## gas-phase dissociative electron attachment e⁻ + AsMe → As + CH3⁻
CCSD(T)//ωB97X-D3(BJ) results
remark: not checked against measurements
thermodynamic threshold (T = 0 K): 2.20 eV

## Cu (Fm-3m), Ar on Cu's site at the 1/2⟨110⟩ edge dislocation, Burgers vector 1/2⟨110⟩, line along ⟨112⟩, glide plane (111), one defect per 8.7 Å of line
GGA-PBEsol results
bulk value of the shortest Ar bond length: 2.64 Å
Löwdin atomic charge on Ar (bulk): 0.20 e

## silanol-terminated SiO2 (α-cristobalite, (101) face) with 4.9 single ≡Si–OH sites per nm², C atom (in C10H18HfNO; bonded to H, O and 2 C) of the adsorbed product of the step O-Hf(C5H5)(NMe2)2* + iPrOH → O-Hf(C5H5)(NMe2)(OiPr)* + HNMe2 (earlier: HfCp(NMe2)3 binds at O-H and loses NMe2 as HNMe2), surface coverage 0.61 nm⁻²
r²SCAN ΔSCF on r²SCAN+rVV10 geometries results
remark: its lab check passed, but had no case like this; the product may have lower forms
C 1s BE (vs. E_vac of the adsorbate-free surface, one-point calibration to experiment): 291.88 eV

## the reaction SiH2Cl2* → SiH2Cl* + Cl* on Si-terminated C54-TiSi2(111) precovered with 8.8 Br per nm², 1.36 nm² cell
rev-vdW-DF2 results
remark: this method missed its lab check on clean surfaces' barriers; the layer has a lower arrangement that the search missed; the surface itself rearranges; counts from the reactant's rearranged layer; the top may be too high, as its layer is in a higher form than the reactant's; the search may have missed a lower arrangement of the layer; may include a further rebuilding of the surface; the layer is metastable; only an estimate, as no saddle converged
transition-state level on the energy profile, with the gas-phase reactant as zero: 2.54 eV

## CaPt5 intermetallic (P6/mmm)
r²SCAN results
remark: not checked against measurements
A_FS (sum of spin-up and spin-down): 26.1 Å⁻²
average Fermi velocity: 6.27 ×10⁵ m/s
DOS at E_F: 0.510 states/(eV atom)

## bare Mo(110), surface Mo atom (bonded to 10 Mo, and to C of the adsorbate; level with the adsorbate-free surface's top heavy atom; one of 2 alike) beside the adsorbed product of the step Et* → CH2=CH2* + H* (earlier: Et is adsorbed alone), coverage 0.89 per nm²
r²SCAN on r²SCAN+rVV10 geometries results
remark: the product may have lower forms
Mo Bader charge (ground state): 0.14 e
Mo Bader charge (core-hole state, incl. hole charge): -0.30 e

## m-HfO2, ruthenium substituting for hafnium (RuHf), charge -3, spin 1/2, about C1 symmetry, nucleus: O with 3 Hf at 2.02 to 2.12 Å, 2.99 Å from the atom with the most spin
r²SCAN on HSE06 geometries results
remark: this charge is never the stable one
eQV_zz/h at the ¹⁷O nucleus: 0.96 MHz
Voronoi spin population of the atom: 0.027 electrons

## monolayer h-BN, reaction HfCl4 → HfCl3* + Cl* (dissociative adsorption), 1.35 nm² cell
r²SCAN+rVV10 results
remark: the saddle may be that of another motion; charges from the smooth valence density
total Bader charge of the atoms that came from the gas (at the transition state): -0.07 e

## the gas-phase dissociation AlMe2(CH2SiMe3) → AlMe(CH2SiMe3) + CH3
r²SCAN-D4//ωB97X-D3(BJ) results
remark: not checked against measurements
bond dissociation energy at 0 K: 3.27 eV

## atomic O adsorbed on fluorinated wurtzite ZnO(0001), with 5.6 bridging F per nm², coverage 0.92 per nm²
r²SCAN+rVV10 results
remark: the slab has an unscreened polarization field; a bond of the surface opens
q_ads (Bader, net): -0.68 e
vacuum-level change caused by the adsorbate: 0.06 eV
absolute net spin population of the adsorbate from Hirshfeld analysis: 0.00 μB

## InP(100)-(2×2), ending in P dimers with one H each, etch step *PH + HF(g) → F (on 2 In) + *PH-H (HF splitting its H-F bond), in-plane supercell area: 1.39 nm2
r²SCAN+rVV10 results
ZPVE correction to the activation barrier from the adsorbed state: -0.04 eV
zero-point vibrational energy correction to the TS energy, with separated reactants as the zero of energy: 0.00 eV
zero-point energy correction to the pre-reaction adsorption energy: 0.05 eV
ZPE correction to the reaction energy (separated reactants → product): 0.01 eV

## cubic In2O3, hydrogen at an interstitial site (H_i), defect charge of +1
r²SCAN results
Bader charge on a single O atom at 1.0 Å from the defect centre: -1.35 e
Bader charge on a single O atom at 1.8 Å from the defect centre: -1.31 e
Bader charge on a single In atom at 2.3 Å from the defect centre: 1.92 e
mean QTAIM charge q(O) of 2 atoms 2.6 Å from the centre of the defect: -1.29 e
mean QTAIM charge q(In) of 2 atoms 2.6 Å from the centre of the defect: 1.93 e
Bader charge on a single O atom at 2.9 Å from the defect centre: -1.28 e

## the third transition state in the aqueous cleavage of the Ti-N bond of Ti(NH2)3-NHTi(NH2)3 (a cluster model of a nitrogen-rich nitride of Ti) by HF with H3O⁺, 3 further explicit waters, etchant at 1 mol/L, its parts already together, a path on which the metal first binds the new group; at this point: Ti-N breaks
B3LYP-D4/C-PCM results
remark: the vibrations don't confirm a saddle
internuclear distance of the scissile Ti–N bond to the leaving group: 3.132 Å
magnitude of the unstable-mode frequency: 23 1/cm

## aqueous hydrolysis of the Si-N bond of Si(NH2)3-N(SiH3)2 (Si3N4 cluster model) assisted by ethylenediamine (EDA), microsolvated by 3 extra waters, 1 mol/L etchant, associative route
ωB97M-V/SMD//B3LYP-D4 results
remark: this method missed its lab check
relative Gibbs energy of the pre-reactive complex (25 °C, separated reactants as zero): 17.4 kJ/mol
Gibbs free energy of the first transition state (Si-O bond formation and H transfer) relative to the separated reactants at 25 °C: 69.5 kJ/mol
Gibbs free energy at 25 °C of adduct intermediate Int1 referenced to the infinitely separated reactants: 59.6 kJ/mol
Gibbs energy ΔG of transition state 2 (transfer of hydrogen) relative to the infinitely separated reactants at 25 °C: 68.0 kJ/mol
ΔG(IM2) relative to isolated reactants (adduct, T = 25 °C): 2.9 kJ/mol
ΔG(TS3, Si–N cleavage) vs. separated reactants at 25 °C: 79.2 kJ/mol

## bare (0001)-oriented ruthenium surface, ordered monolayer of the alcohol C8H18O (R-OH → RO* + ½ H2, R = octyl)
optB88-vdW on rev-vdW-DF2 geometries results
remark: not checked against measurements; a small difference, which magnifies errors
energy change per molecule added on taking the packing density from 3.97 to 4.54 per nm² (negative if energy is released): -2.0 eV
energy change per molecule added on taking the packing density from 4.54 to 5.29 per nm² (negative if energy is released): -1.4 eV

## Ir/Ir(111), single adatom at an A-type step with alternating Ir and Bi edge atoms
r²SCAN+rVV10 results
remark: the adatom is metastable, as it's lower once it enters or rearranges the surface; the added element's arrangement is assumed
energy at the lower step edge relative to the terrace: -1.234 eV

## one K atom on free-standing graphene with a six-atom hole (one ring) whose 6 rim atoms are replaced by O, where it lands, in a periodic sheet of 66 atoms
r²SCAN+rVV10 results
vacuum level on the atom's side minus Fermi level: 3.05 eV

## Lu-substituted In2O3 (Ia-3, 6.25% of the In sublattice, dopant concentration 1.9×10²¹ cm⁻³), r2SCAN cell dimensions of the dopant-free crystal, periodic neutral dopants on 6-coordinate sites with O ligands, local point group 2, spin-orbit effects excluded
HSE06 on r²SCAN geometries results
remark: this method missed its lab check; another form is close in energy, and other methods may prefer it
calculated change in E_g with doping (host-like valence edge to host-like conduction edge): 0.194 eV

## bond scission in a free Al(SiH3) molecule yielding Al and SiH3
PBE0-D3(BJ)//ωB97X-D3(BJ) results
remark: not checked against measurements
bond dissociation energy at 0 K: 2.36 eV

## one Zn atom on free-standing graphene with a divacancy, at the transition state for passing through
r²SCAN+rVV10 results
distance from the sheet's mid-plane: 1.33 Å
q_Bader(Zn): 0.68 e
local magnetic moment on the Zn atom from Hirshfeld partitioning: 0.00 μB
total magnetisation: 0 μB
nearest-neighbor Zn–C distance: 2.10 Å
energy penalty for distorting the sheet: 0.99 eV

## NbN (niobium nitride) (P-6m2), niobium vacancy migration, self-diffusion, X-rich limits taken at the pure elements or where vacancies form spontaneously, without other compounds of the system
RPBE on r²SCAN geometries results
remark: the same calculation in r2SCAN missed its lab check; diffusion in real samples may be far faster
E_a for diffusion, equilibrium c_v, Nb-rich: 6.05 eV
E_a for diffusion, equilibrium c_v, N-rich: 4.14 eV

## gas-phase reaction FeF3 → FeF2 + F
PBE0-D3(BJ) results
bond-breaking enthalpy at 298 K: 333.3 kJ/mol
reaction entropy change at 298 K, 1 bar: 115 J/(mol K)

## gaseous HfMeCl3⁻, doublet, anion of: trichloro(methyl)hafnium
ωB97X-D3(BJ) results
net atomic charge of hafnium in the Hirshfeld scheme: 0.36 e
total Hirshfeld charge of the methyl group: -0.33 e
Hirshfeld charge per Cl atom: -0.36 e
Hirshfeld spin population on the Hf atom: 0.84
Hirshfeld-partitioned spin population of the methyl fragment: 0.04
per-atom Cl Hirshfeld spin population: 0.04

## CH2CHCH(ads) → CHCHCH(ads) + H(ads) on the Rh(211) surface
optB88-vdW//rev-vdW-DF2 results
remark: not checked against measurements
ΔE_r (each adsorbed species calculated separately): -0.21 eV

## the reaction N(CH3)2* → CH3NCH2* + H* on Si-terminated HfSi(210) (axes b < c < a)
r²SCAN+rVV10//rev-vdW-DF2 results
remark: not checked against measurements
ΔE_r (each adsorbed species calculated separately): 0.19 eV

## InGaZnO4 in a low-density amorphous state at 5.53 g/cm³, O atom (bonded to 1 In, 1 Ga and 1 Zn; to 1 In, 1 Ga and 2 Zn without the defect; 2.74 Å from the defect) at an O vacancy holding one H (charge +1; as H on metal; the missing O was bonded to 2 In and 1 Ga; nearest metals In at 2.0 Å, In at 2.2 Å, Ga at 2.9 Å, Ga at 3.1 Å and Zn at 3.2 Å)
r²SCAN results
remark: such values missed their lab check; a learned potential made the glass
¹⁷O QCC (C_Q): 3.92 MHz
EFG asymmetry parameter η: 0.71

## gaseous CClI3, name: chlorotriiodomethane
ωB97M-V without VV10//ωB97X-D3(BJ) results
dipole moment μ: 0.44 D

## AlN (aluminum nitride), carbon substituting for nitrogen (CN), μ_tot(q = +3) = 0 μB, μ_tot(q = +2) = 1 μB
DD-r²SCAN results
remark: one charge is never the lowest (negative U); a lower electronic state was found; the spin is unsure; such values missed their lab check
vertical emission energy for recombination of a conduction band electron with the defect in charge state +3: 4.29 eV
Franck-Condon photoionization energy for hole release from charge +3: 2.36 eV

## hexagonal BaZrSe3 (P63/mmc), r2SCAN structure
PBEsol + Boltzmann transport with a constant mean free path results
remark: not checked against measurements; without dispersion, so weakly bound layers or chains may lie too far apart; its Fermi surface is small, so slight doping could change this greatly; it has a gap, or nearly one, in some functional, so may be no metal
transverse Lorentz-force magnetoresistance Δρ/ρ (mean over three axes, B × MFP = 100 T nm): 6.9 %
transverse Lorentz-force magnetoresistance Δρ/ρ (mean over three axes, B × MFP = 1000 T nm): 150 %
orbital LMR at B × MFP = 100 T nm (mean of three axes): 2.5 %
orbital LMR at B × MFP = 1000 T nm (mean of three axes): 21 %

## a-Al2O3 with OH coverage of 7.2 nm⁻², C atom (in C12H33HfN4; bonded to 3 H and N; one of 4 alike) of reacted Hf(NEtMe)4 (turned into C12H33HfN4 (with H from the slab, on O)), surface coverage 0.45 nm⁻²
r²SCAN ΔSCF on r²SCAN+rVV10 geometries results
remark: not checked against measurements; one small patch, and a learned potential made the glass; the surface is metastable, as it has a lower form; other products may be lower
E_B(C 1s) − E_B(C 1s of C bonded to 3 H and one N in gaseous TEMAH): -0.13 eV
initial-state contribution to the C 1s core-level shift relative to C bonded to 3 H and N in gas-phase Hf(NEtMe)4: 0.54 eV
final-state contribution to the C 1s core-level shift relative to C bonded to 3 H and N in gas-phase Hf(NEtMe)4: -0.67 eV

## gaseous Re(O)H, name: hydridooxorhenium
binary-encounter-Bethe (BEB) theory on Hartree-Fock orbitals with an ωB97M-V threshold results
remark: not checked against measurements; Hartree-Fock's electronic state may differ from DFT's; a ground state's spin is unsure
electron collisional ionisation rate coefficient in a Maxwellian plasma with kT_e = 2 eV: 2.5e-16 m³/s
electron collisional ionisation rate coefficient in a Maxwellian plasma with kT_e = 3 eV: 1.8e-15 m³/s
electron collisional ionisation rate coefficient in a Maxwellian plasma with kT_e = 5 eV: 1.1e-14 m³/s
electron collisional ionisation rate coefficient in a Maxwellian plasma with kT_e = 10 eV: 5.1e-14 m³/s

## 4H-SiC, manganese substituting for silicon (MnSi), quasicubic silicon position in the 4H lattice, net charge -2, spin magnetic moment 5 μ_B
r²SCAN + T-matrix results
remark: not checked against measurements; the defect's scattering is probably a little low; a weak resonance can come from the cell's size; leaves out scattering by the defect's spin or reorientation
frequency of resonant phonon scattering: 5.6 THz